Calculated properties

According to r2SCAN, cubic Sc2Ni (Fd-3m) has a centroid of the Sc-projected phonon DOS of 186 1/cm and a centroid of the Ni-projected phonon DOS of 125 1/cm.

At the r2SCAN level, orthorhombic CaMgB14 (Imma) shows a centroid of the Ca-projected phonon DOS of 213 1/cm, a centroid of the Mg-projected phonon DOS of 340 1/cm and a centroid of the B-projected phonon DOS of 692 1/cm.

At the r2SCAN level, AuPO4 (C2/c) shows a centroid of the Au-projected phonon DOS of 154 1/cm, a centroid of the P-projected phonon DOS of 623 1/cm and a centroid of the O-projected phonon DOS of 532 1/cm.

According to r²SCAN+U, trigonal NaTlNiF6 (P-31c) has a centroid of the Na-projected phonon DOS of 185 1/cm, a centroid of the Tl-projected phonon DOS of 112 1/cm, a centroid of the Ni-projected phonon DOS of 233 1/cm and a centroid of the F-projected phonon DOS of 281 1/cm.

According to r2SCAN, LaBN2 (P-1) has a centroid of the La-projected phonon DOS of 133 1/cm, a centroid of the B-projected phonon DOS of 820 1/cm and a centroid of the N-projected phonon DOS of 548 1/cm.

According to r²SCAN+U, Mg2MnAsO6 (P1) has a centroid of the Mg-projected phonon DOS of 339 1/cm, a centroid of the Mn-projected phonon DOS of 277 1/cm, a centroid of the As-projected phonon DOS of 302 1/cm and a centroid of the O-projected phonon DOS of 473 1/cm.

At the r2SCAN level, tetragonal Ta5As4 (I4/m) shows a centroid of the Ta-projected phonon DOS of 142 1/cm and a centroid of the As-projected phonon DOS of 194 1/cm.

At the r2SCAN level, rhombohedral MgPdF6 (R-3) shows a centroid of the Mg-projected phonon DOS of 321 1/cm, a centroid of the Pd-projected phonon DOS of 283 1/cm and a centroid of the F-projected phonon DOS of 333 1/cm.

According to r²SCAN+U, tetragonal Zn3CoFe8O16 (P-4m2) has a centroid of the Zn-projected phonon DOS of 184 1/cm, a centroid of the Co-projected phonon DOS of 211 1/cm, a centroid of the Fe-projected phonon DOS of 248 1/cm and a centroid of the O-projected phonon DOS of 444 1/cm.

At the r2SCAN level, orthorhombic TaRhGe (Pnma) shows a centroid of the Ta-projected phonon DOS of 119 1/cm, a centroid of the Rh-projected phonon DOS of 177 1/cm and a centroid of the Ge-projected phonon DOS of 227 1/cm.

At the r²SCAN+rVV10 level, monoclinic Cd3AsI2Br (Pm) shows a centroid of the Cd-projected phonon DOS of 92 1/cm, a centroid of the As-projected phonon DOS of 174 1/cm, a centroid of the I-projected phonon DOS of 73 1/cm and a centroid of the Br-projected phonon DOS of 91 1/cm.

According to r2SCAN, orthorhombic CaTi2O5 (Pmmn) has a centroid of the Ca-projected phonon DOS of 196 1/cm, a centroid of the Ti-projected phonon DOS of 360 1/cm and a centroid of the O-projected phonon DOS of 436 1/cm.

At the r²SCAN+U level, monoclinic NiMnO2F2 (P2/c) shows a centroid of the Ni-projected phonon DOS of 229 1/cm, a centroid of the Mn-projected phonon DOS of 346 1/cm, a centroid of the O-projected phonon DOS of 500 1/cm and a centroid of the F-projected phonon DOS of 320 1/cm.

According to r2SCAN, cubic PtSbS (P213) has a centroid of the Pt-projected phonon DOS of 102 1/cm, a centroid of the Sb-projected phonon DOS of 148 1/cm and a centroid of the S-projected phonon DOS of 225 1/cm.

At the r²SCAN+rVV10 level, Rb2WS4 (Pnma) shows a centroid of the Rb-projected phonon DOS of 70 1/cm, a centroid of the W-projected phonon DOS of 160 1/cm and a centroid of the S-projected phonon DOS of 230 1/cm.

At the r²SCAN+rVV10 level, orthorhombic Sr3Sb2O (Cmcm) shows a centroid of the Sr-projected phonon DOS of 118 1/cm, a centroid of the Sb-projected phonon DOS of 83 1/cm and a centroid of the O-projected phonon DOS of 349 1/cm.

According to r²SCAN+U, serrabrancaite (MnPO4·H2O) has a centroid of the Mn-projected phonon DOS of 282 1/cm, a centroid of the H-projected phonon DOS of 1685 1/cm, a centroid of the P-projected phonon DOS of 635 1/cm and a centroid of the O-projected phonon DOS of 499 1/cm.

According to r²SCAN+rVV10, cristobalite-like GeSe2 (I-42d) has a centroid of the Ge-projected phonon DOS of 201 1/cm and a centroid of the Se-projected phonon DOS of 140 1/cm.

At the r2SCAN level, ZnTiNb2O8 (P2) shows a centroid of the Zn-projected phonon DOS of 159 1/cm, a centroid of the Ti-projected phonon DOS of 290 1/cm, a centroid of the Nb-projected phonon DOS of 242 1/cm and a centroid of the O-projected phonon DOS of 438 1/cm.

According to r²SCAN+U, CrOF3 (P41) has a centroid of the Cr-projected phonon DOS of 381 1/cm, a centroid of the O-projected phonon DOS of 456 1/cm and a centroid of the F-projected phonon DOS of 326 1/cm.

At the r²SCAN+rVV10 level, orthorhombic ordered TlTe0.5S1.5 (Pnma) shows a centroid of the Tl-projected phonon DOS of 44 1/cm, a centroid of the Te-projected phonon DOS of 124 1/cm and a centroid of the S-projected phonon DOS of 185 1/cm.

At the r2SCAN level, monoclinic CuAlO(AsO4) (P21/c) shows a centroid of the Cu-projected phonon DOS of 204 1/cm, a centroid of the Al-projected phonon DOS of 475 1/cm, a centroid of the As-projected phonon DOS of 332 1/cm and a centroid of the O-projected phonon DOS of 489 1/cm.

According to r2SCAN, orthorhombic SrPdIn2 (Cmcm) has a centroid of the Sr-projected phonon DOS of 103 1/cm, a centroid of the Pd-projected phonon DOS of 106 1/cm and a centroid of the In-projected phonon DOS of 99 1/cm.

According to r²SCAN+U, SnVO(PO4) (P-1) has a centroid of the Sn-projected phonon DOS of 112 1/cm, a centroid of the V-projected phonon DOS of 292 1/cm, a centroid of the P-projected phonon DOS of 633 1/cm and a centroid of the O-projected phonon DOS of 483 1/cm.